Simulation summary

According to PET-OMAD-S (machine-learned potential), Ag1 Cu2 Pt1 (R-3m, No. 166) has a lowest optical phonon at the zone centre (negative if imaginary) of 34.43 cm⁻¹.
According to PBEsol, Ge1 O4 Ti1 (Cmmm, No. 65) has a lowest optical phonon at the zone centre (negative if imaginary) of 111.0 cm⁻¹.
At the SevenNet-l3i5 (machine-learned potential) level, NiSnO3 (R3c) shows a lowest optical phonon at the zone centre (negative if imaginary) of 139.2 cm⁻¹.
According to PET-MAD-S 1.6 (machine-learned potential), Hf1 O4 W1 (Pc, No. 7) has a lowest optical phonon at the zone centre (negative if imaginary) of 116.2 cm⁻¹.
According to MACE-MPA-0 (machine-learned potential), La3Ti2FeO9 (P4/mmm) has a lowest optical phonon at the zone centre (negative if imaginary) of -77.62 cm⁻¹.
At the PBEsol level, ordered Cd0.5Zn0.5Se (R3m, No. 160) shows a lowest optical phonon at the zone centre (negative if imaginary) of 39.78 cm⁻¹.
At the PBE level, ordered Zr0.5Ti0.5N (P4/mmm, No. 123) ([001] axis strained uniaxially by +3%) shows a lowest optical phonon at the zone centre (negative if imaginary) of 211.5 cm⁻¹.
According to rev-vdW-DF2, tetragonal BiOBr (P4/nmm) (+1.5% uniaxial strain along [100], other dimensions held) has a lowest optical phonon at the zone centre (negative if imaginary) of 55.69 cm⁻¹.
According to PET-OMAD-S (machine-learned potential), In3Al2P2Sb3 (Imm2) has a lowest optical phonon at the zone centre (negative if imaginary) of 32.25 cm⁻¹.
At the PBEsol level, cubic SrTiO3 (Pm-3m) (+0.8% biaxial strain in the (110) plane) shows a lowest optical phonon at the zone centre (negative if imaginary) of -128.1 cm⁻¹.
According to LDA, cubic perovskite CsCaCl3 (Pm-3m) (+3% biaxial strain in the (110) plane) has a lowest optical phonon at the zone centre (negative if imaginary) of 33.08 cm⁻¹.
According to MACE-MPA-0 (machine-learned potential), CuAu-ordered In0.5Ga0.5Sb (strained +5.4% in shear between [100] and [001]) has a lowest optical phonon at the zone centre (negative if imaginary) of 48.44 cm⁻¹.